Simulation summary

compound	symmetry	case	method	remark	calculated E<sub>g</sub> [eV]
MgPb<sub>2</sub>S<sub>3</sub>	P-3m1, trigonal	-	DFT-LDA	-	0.38
Ga<sub>3</sub>Ba<sub>3</sub>Ge<sub>2</sub>SbO<sub>14</sub>	P321, trigonal	-	GGA-PBEsol	-	3.16
Li3CeBi2	P-3m1	+1.5% biaxial strain in the (10-10) plane	HSE06 hybrid DFT	-	0.33
Ti6InSb2	P-62m	-	r2SCAN-L	-	0.00
Sn<sub>2</sub>Si<sub>3</sub>Ge<sub>5</sub>	R3m, rhombohedral	under +1.5% shear between [0001] and [1-100]	r2SCAN+rVV10	doubtful: so small a gap may close between the k-points	0.02
LaPdMnGe2	I-4m2	at 5 GPa	GGA-PBEsol	-	0.00
rhombohedral moly disulfide	-	uniaxial strain ∥ [1-100]: -2%	PBE0	-	2.32
orthorhombic iridium monosilicide	-	-	MS-B86bl	-	0.00
Ag2Al2TeS3	C2	-	HSE06 hybrid DFT	-	2.60
Mg<sub>4</sub>CdO<sub>5</sub>	I-4m2, tetragonal	-	r2SCAN0	-	4.43
Zn<sub>3</sub>Cu<sub>2</sub>Y	P6/mmm, hexagonal	-	r2SCAN+rVV10	-	0.00
AlGaPSb	Pmm2, orthorhombic	(010)-plane biaxial strain: +1%	SCAN0	-	1.56
Ag<sub>4</sub>Au	I4/m, tetragonal	pressurized to 10 GPa	HSE06 hybrid DFT	-	0.00
L12 Ni<sub>3</sub>Ge	-	uniaxial strain ∥ [111]: +0.8%	r2SCAN meta-GGA	-	0.00
Zn<sub>2</sub>BeMgS<sub>4</sub>	P3m1, trigonal	-	HSE06 hybrid DFT	-	3.93
ZnHgSe2	P-4m2	-	WC	-	0.00